First-principles data

Task: estimate the r2SCAN result for PbPd2Pr2 [P4/mbm, no. 127].
Answer: average partial charge on praseodymium by Bader partitioning 1.50 e, average partial charge on palladium by Bader partitioning -1.15 e and average partial charge on lead by Bader partitioning -0.70 e

Q: What does r2SCAN give for FInO5Te2 [C222_1, no. 20]?
A: The bulk modulus is 42 GPa.

Task: estimate the r2SCAN result for Na3AlCr2S6 [C2/m].
Answer: ΔEf -1.31 eV/atom

Q: What does r2SCAN give for FeSn2Y [P-1, no. 2]?
A: The ΔEf is -0.25 eV/atom.

Task: estimate the r2SCAN result for Ga3Ir2Y [Cmcm, no. 63].
Answer: ε″ (interband, 3 eV) 9.0 and ε″ (interband, 5 eV) 11

Task: estimate the r2SCAN result for CCr5Ge3 [P6_3/mcm, no. 193].
Answer: Js 0.89 T and spin polarization at EF 72 %

Q: What does r2SCAN+rVV10 give for AuLaTe2 [Pbcm, no. 57]?
A: The number of 5d electrons per lanthanum atom in filled states is 1.9, the number of 4f electrons per lanthanum atom in filled states is 0.2, the DOS-weighted average of E − E_VBM over occupied La 4f states is -1.34 eV, the number of 5d electrons per gold atom in filled states is 9.7, the DOS-weighted average of E − E_VBM over occupied Au 5d states is -3.94 eV and the number of 5s electrons per tellurium atom in filled states is 1.7.

Task: estimate the r2SCAN result for VCr2Rh9 [P4/mmm].
Answer: average Bader volume per V atom 9.0 Å3, average Bader volume per Cr atom 9.7 Å3 and average Bader volume per Rh atom 14.9 Å3